First-principles data

GGA-PBEsol gives the Σ99 (557)[1-10] STGB in FCC rhodium (remark: the same calculation in r2SCAN missed its lab check) an interfacial energy of the grain boundary of 1.324 J m⁻².